DFT results

At the ωB97X-D3(BJ) level, gaseous TeCl(OtBu)⁻ (doublet, anion of: (tert-butoxo)chlorotellurium) shows a r(Te-Cl) of 2.684 Å, a r(Te-O) of 2.072 Å and a Cl-Te-O bond angle of 178 °.